Formula & System & Method & Remark & Desorption energy of the etch product [eV] \\
\hline
F-covered amorphous HfO2 (6.7 F atoms/nm²) & reaction Hf(CH3)2* + 2 F* → Hf vacancy + HfF2(CH3)2(g) at a top Hf atom (originally bonded to 5 F and 1 O), 1.19 nm² surface cell & HSE06-D3(BJ)//r2SCAN+rVV10 & not checked against measurements; a state may be metastable; one patch of a glass that a learned potential made; the surface is metastable, as it has a lower form & 3.66 \\
(010) surface of fluorinated β-Ga2O3, 11.6 F atoms/nm² & reaction Ga(PEt3)* + 3 F* → Ga vacancy + GaF3(PEt3)(g) at a top Ga atom (originally bonded to 3 F and 2 O), 1.37 nm² surface cell & RPBE//r2SCAN+rVV10 & not checked against measurements; the surface is metastable, as it has a lower form & 1.81 \\
fluorinated α-Al2O3(0001), with 10.2 F per nm² & reaction AlH2* + F* → Al vacancy + AlH2F(g) at a top Al atom (originally bonded to 3 F and 3 O), in a rebuilt form of the surface, 1.37 nm² cell & RPBE//r2SCAN+rVV10 & not checked against measurements; a state may be metastable; the starting site has a lower form; the surface has many rebuilt forms, and lower ones may exist & 2.31 \\
ScF3(100) at its fivefold site & reaction Sc(C2H5)* + 2 F* → Sc vacancy + ScF2(C2H5)(g) at a top Sc atom (originally bonded to 5 F), 1.62 nm² cell & r2SCAN+rVV10 & not checked against measurements; the vacancy's form may be peculiar to r2SCAN+rVV10 & 5.02 \\